Calculated properties

## InAlPAs (space group P3m1), Al_{In}[0] defect, simulation box of 36 atoms
PBEsol results
average outward displacement of the defect's nearest neighbors: -0.133 angstrom
largest displacement of a host atom: 0.142 angstrom